transition-state theory on r²SCAN+rVV10 (no better than guessing on published processes) gives the initial uptake of methoxo(methyl)bis(methylcyclopentadienyl)hafnium after the inhibitor aniline (100 Pa; a full layer wherever it stays) on clean W(110) vs. a-Si3N4 bearing 4.3 NH2/nm² and 4.3 NH/nm² (gas-phase precursor at a pressure of 10 Pa) (remark: this method missed its lab check on sticking probabilities; first steps on ideal surfaces, not a film's selectivity; one patch of a glass that a learned potential made; the slab has a lower form; this approach missed its lab check on selectivity; uptake on W(110) may be too high) a log10 of the W(110)/Si3N4 uptake rate ratio at 150 °C of 6.2, a log10 of the W(110)/Si3N4 uptake rate ratio at 250 °C of 5.2 and a log10 of the W(110)/Si3N4 uptake rate ratio at 350 °C of 4.5.